orthorhombic Sc-Zr-Pd-Pt compound Sc2ZrPd2Pt in Immm was studied in r2SCAN meta-GGA, where its mean nearest-neighbour (NN) distance of palladium for a coordination number of 9 equals 2.847 Å.